At the PBEsol level, VTaTi2Se8 (Cmm2) shows a density of states within about 0.4 eV of the Fermi energy of 0.511 states/eV per atom and a spin polarization near the Fermi level of 34.22 %. At the r2SCAN+rVV10 level, Mo2WZrSe2Te6 (Pm) (under 8 GPa pressure) shows a density of states within about 0.4 eV of the Fermi energy of 0.369 states/eV per atom. According to PBE, Pd2TeSe3 (P21) (-2.25% biaxial strain in the (010) plane, other dimensions held) has a density of states within about 0.4 eV of the Fermi energy of 0.544 states/eV per atom. According to TPSS, TiZn2 (P63/mmc) (-1.5% uniaxial strain along [11-20], other dimensions held) has a density of states within about 0.4 eV of the Fermi energy of 0.657 states/eV per atom, a spin polarization near the Fermi level of -13.47 % and a largest atomic spin magnetic moment of 0.948 μ_B. According to PBEsol, Mn2HfSr3O9 (P4mm) (-2.25% biaxial strain parallel to (001)) has a density of states within about 0.4 eV of the Fermi energy of 0.268 states/eV per atom, a spin polarization near the Fermi level of -27.65 %, a largest atomic spin magnetic moment of 2.626 μ_B, an energy relative to the unstrained structure of 5.917 meV atom⁻¹ and a mean in-plane stress σ_∥ (positive = tensile) of -4.103 GPa. At the PBEsol level, W3VO8 (C2/m) (on the lattice of Ti3VO8) shows a density of states within about 0.4 eV of the Fermi energy of 0.632 states/eV per atom. According to PBEsol, ZrNbSi2O8 (Amm2) (under 1.5 GPa pressure) (remark: doubtful) has a density of states within about 0.4 eV of the Fermi energy of 0.319 states/eV per atom. At the r2SCAN level, W5Mo2N7 (P-6m2) (at 2 GPa) shows a density of states within about 0.4 eV of the Fermi energy of 0.511 states/eV per atom.